Calculated properties

GGA-PBE run on Pb2ScPSe6 (Fm-3m, No. 225) (remark: doubtful: it includes the strain energy of another functional's geometry) finished: ΔEf = -0.3 eV atom⁻¹
RPBE run on AlGa3O6 (Cm, No. 8) finished: ΔEf = -2.0 eV atom⁻¹
PET-OMat-S (machine-learned potential) run on Sc5B2N7 (R3m, No. 160) finished: ΔEf = -1.0 eV atom⁻¹
r2SCAN+D3(BJ) run on VMo2WS8 (Pm, No. 6) finished: ΔEf = -0.9 eV atom⁻¹
GGA-PBEsol run on Y2O3 (R-3c, No. 167) finished: ΔEf = -3.7 eV atom⁻¹ [measured: Y2O3 (Ia-3): formation enthalpy -440 kcal/mol (298 K)]
GGA-PBE run on Ta2CaSrO6 (P4/mmm, No. 123) finished: ΔEf = -2.8 eV atom⁻¹
TPSS run on Hf3ZrS8 (P-4m2) (remark: doubtful: it includes the strain energy of another functional's geometry) finished: ΔEf = -1.4 eV atom⁻¹
PET-MAD-S 1.6 (machine-learned potential) run on In2AgIrBa (I4mm, No. 107) finished: ΔEf = -0.3 eV atom⁻¹